Calculated properties

Within r2SCAN+rVV10, monoclinic VSnO3F (P21/c) (remark: the magnetic order is undecided) is found to have a largest atomic moment of 1.54 μB, a magnetisation of 0.34 T, a size of the spin polarisation at Fermi level of 100 % and a lead of parallel spins over the best other order of 0.0 meV per magnetic atom.